Formula	Space group	Case	Theory	Density of states within about 0.2 eV of the Fermi level [states/eV per atom]
AuSb₂	#58	lattice fixed to that of PdSb₂	HSE06	0.384